w-AlN, Mg–Ti complex (MgAl–TiAl), charge -1, spin 1/2, about Cs symmetry, nucleus: Al with 4 N at 1.87 to 1.91 Å, 3.18 Å from the atom with the most spin, mean of 2 alike by r2SCAN on HSE06 geometries (remark: the isotropic part lacks core polarization) -> ²⁷Al Fermi contact coupling A_iso 10.7 MHz, ²⁷Al dipolar hyperfine coupling b (A_∥ = a_iso + 2b) 1.04 MHz
alpha-Al2O3 in R-3c, Ca–Zr complex (CaAl–ZrAl), charge +2, spin 1, about C1 symmetry, nucleus: Al with 6 O at 1.80 to 2.19 Å, 2.19 Å from the atom with the most spin by PBEsol on HSE06 geometries (remark: the isotropic part lacks core polarization) -> ²⁷Al Fermi contact coupling A_iso -6.89 MHz, ²⁷Al dipolar hyperfine coupling b (A_∥ = a_iso + 2b) 0.09 MHz